DFT results

SnBiO2Cl [I4mm] was studied in LDA, where its m_h* (harmonic average over directions) equals 2.071 m₀. Within MVS, Na4BaAs2 [No. 166] is found to have a m_h* (harmonic average over directions) of 0.781 m₀. Within LDA, CsRb2ReO4 [No. 82] is found to have a m_h* (harmonic average over directions) of 3.279 m₀. Ag2HfBr2Cl4 [C2/m] was studied in r2SCAN+rVV10 (remark: doubtful), where its m_h* (harmonic average over directions) equals 1.504 m₀. MgCdZn2O4 [No. 121] was studied in GGA-PBEsol, where its m_h* (harmonic average over directions) equals 0.537 m₀, its G_Hill equals 32.85 GPa, its aggregate Young's modulus Y (VRH) equals 90.76 GPa, its second-order elastic constant C11 equals 153.1 GPa and its second-order elastic constant C12 equals 119.2 GPa. Mg2Cd3ZnSe6 [No. 21] was studied in LDA, where its m_h* (harmonic average over directions) equals 0.244 m₀. Within GGA-PBEsol, Cs2TeN2 [No. 166] is found to have a m_h* (harmonic average over directions) of 1.354 m₀, a G_Hill of 6.70 GPa, an aggregate Young's modulus Y (VRH) of 16.97 GPa, a second-order elastic constant C11 of 19.24 GPa and a second-order elastic constant C12 of 9.33 GPa. Rb2NaNbO4 [I-42m] was studied in r²SCAN (remark: doubtful), where its m_h* (harmonic average over directions) equals 2.911 m₀. Within GGA-PBEsol, Ca2AlTaO6 [R-3] (remark: doubtful) is found to have a m_h* (harmonic average over directions) of 3.137 m₀. Within mTASK, Mg2Pb2SSe3 [No. 156] is found to have a m_h* (harmonic average over directions) of 1.431 m₀. LiScI4 [No. 10] was studied in LDA (remark: doubtful), where its m_h* (harmonic average over directions) equals 0.610 m₀. Within LDA, Sr2CP2ClBr [No. 8] is found to have a m_h* (harmonic average over directions) of 0.596 m₀.